wurtzite AlN (P63mc), B on Al's site next to a vacancy of N, charge +2, spin 1/2, about Cs symmetry, nucleus: N with 4 Al at 1.83 to 1.93 Å, 3.12 Å from the atom with the most spin, mean of 2 alike by PBEsol on HSE06 geometries -> isotropic part of the nitrogen-14 hyperfine tensor 4.51 MHz, ¹⁴N dipolar HFCC A_dip (A∥ = A_iso + 2A_dip) 1.34 MHz, e²Qq/h (¹⁴N) 0.39 MHz, spin density integrated over the atom's Voronoi cell 0.027 electrons